| crystal | symmetry | case | method | remark | ionization potential [eV] |
|---|---|---|---|---|---|
| scandium sesquitelluride | R-3 | (10-10) slab, 8.1 Å thick film | DFT-r2SCAN | - | 5.29 |
| cadmium tin antimonide CdSnSb2 | - | (110) surface slab, ≈14 Å thick, Sb → Bi substitution at the outermost Sb sites | vdW-DF3-opt2 | - | 4.57 |
| Sr3Si2As4 | C2/c | (001) slab, 6.2 Å thick film | DFT-r2SCAN | - | 4.34 |
| thallium copper selenide TlCu3Se2 | - | (100) surface slab, ≈14 Å thick, Se → S substitution at the outermost Se sites | DFT-PBEsol | - | 3.95 |
| Zn4HgS2Te3 | R3m | (11-20) slab, 8.3 Å thick film | DFT-r2SCAN | - | 5.51 |
| cadmium zinc sulfide Cd4ZnS5 | - | (010) surface slab, thickness ≈ 10 Å, indexed as {110} in the underlying cubic cell, Te substituted for the outermost S | DFT-r2SCAN | - | 4.96 |
| rubidium cadmium oxide Rb2CdO2 | Pbcn | (001) slab, 9.4 Å thick film | DFT-r2SCAN | - | 3.28 |
| lanthanum gold sulfide La3AuS6 | P-1 | (110) slab, 10.7 Å thick film | EV93 | doubtful: the cells may differ in a second way, such as a distortion that only some of them made, so their differences needn't come from the stated change | 5.01 |
| yttrium platinum arsenide Y2PtAs2 | - | (11-20) surface slab, ~8 Å thick, indexed on the ordered crystal's axes | DFT-HSE06 | doubtful: this k-mesh is coarse for a metal | 4.00 |
| GaAl2As3 | Cmc21 | (100) surface, 12.0 Å film | HLE17 | - | 6.52 |
| GaMgNO | Pca21 | (100) slab, 14.0 Å thick film | r2SCAN+SOC | - | 5.17 |
| cesium tetrahydridoborate | F-43m | (001) slab, 14.4 Å thick film | HISS | - | 7.83 |
| barium rhodium bismuth oxide BaRhBiO6 | P312 | (11-20) slab, 5.4 Å thick film | DFT-HSE06 | - | 6.97 |
| Hg2SeTe | P-4m2 | (100) slab, 20.2 Å thick film | DFT-r2SCAN | - | 5.14 |
| Ta3CSe3 | - | sheet | DFT-HSE06 | - | 4.88 |
| half-Heusler IrTiAs | - | (110) slab, 8.3 Å thick film | r2SCAN+SOC | - | 4.25 |
| SrMgSn | Pnma | (010) surface, 9.7 Å film | HSEsol | - | 3.25 |
| magnesium cadmium zinc selenide MgCdZnSe3 | Imm2 | (010) slab, 8.3 Å thick film | DFT-HSE06 | - | 6.44 |
| ScSb3Se4Te2 | Pm | two-dimensional structure, 2 monolayers | r2SCAN+D3(BJ) | doubtful | 3.88 |
| SrAsH | P21/m | (110) slab, 6.3 Å thick film | HISS | - | 4.33 |
| ScSr2O3F | P4/nmm | (100) slab, 4.0 Å thick film | DFT-PBEsol | - | 4.69 |
| Cd4MgSe2Te3 | Cm | (010) slab, 4.5 Å thick film | r2SCAN+rVV10 | - | 5.91 |
| ZnAgAsO4 | I-4 | (100) slab, 7.5 Å thick film | HISS+SOC | - | 8.30 |
| calcium thallium iodide CaTlI3 | P21/m | two-dimensional structure, 2 monolayers | SOGGA | - | 5.79 |
| Sr3SSe2 | Immm | (010) slab, 9.2 Å thick film | DFT-HSE06 | - | 5.02 |
| RhTeBr | C2/m | two-dimensional structure, 1 ML | rVV10 | - | 5.54 |
| indium gallium sulfide InGaS2 | C2/c | (001) slab, 11.9 Å thick film | WC | - | 4.75 |
| HgZn3S3Te | P3m1 | (11-20) surface, 6.0 Å film | DFT (LDA) | - | 5.80 |
| tin nickel fluoride Sn2NiF6 | P-3 | two-dimensional structure, 2 monolayers | r2SCAN+rVV10 | - | 6.91 |
| manganese tin fluoride Mn2SnF6 | P-31m | (11-20) slab, 5.5 Å thick film | DFT-r2SCAN | - | 5.57 |
| francium thallium aluminum fluoride Fr2TlAlF6 | Fm-3m | (110) slab, 12.9 Å thick film | DFT-r2SCAN | - | 7.04 |
| Ga4AlSb5 | I-4 | (100) surface, 9.7 Å film | DFT-HSE06 | - | 5.10 |